Calculated properties

According to PBEsol ΔSCF on r2SCAN+rVV10 geometries, a C atom (in C12H29N3Ta; bonded to 3 H and C; one of 7 alike) of the adsorbed product of the step O-H* + Ta(NtBu)(NEt2)3 → O-Ta(NtBu)(NEt2)2* + HNEt2 on OH-terminated m-ZrO2(-111) (4.5 bridging OH nm⁻²) (adsorbed at an areal density of 0.75/nm²) (remark: not checked against measurements; the product may have lower forms) has a core-level C 1s binding-energy shift (relative to C bonded to 3 H and C in gaseous Ta(NtBu)(NEt2)3, C-C 1.53 Å) of -0.45 eV.
At the DFT-r2SCAN level, an O vacancy with added 2 H near the interface of SiO2 on relaxed Si0.5Ge0.5(001) (within non-crystalline SiO2, 0.0 Å from interface no. 1) (remark: one site in one model; not checked against measurements) shows a binding energy (positive if bound) relative to 2 separate atoms of interstitial H 8.6 Å into the Si0.5Ge0.5 (Fermi level at the VBM of Si0.5Ge0.5) of 2.49 eV, a binding energy (positive if bound) relative to 2 separate atoms of interstitial H 8.6 Å into the Si0.5Ge0.5 (Fermi level at mid-gap of Si0.5Ge0.5) of 2.61 eV and a binding energy (positive if bound) relative to 2 separate atoms of interstitial H 8.6 Å into the Si0.5Ge0.5 (Fermi level at the CBM of Si0.5Ge0.5) of 2.02 eV.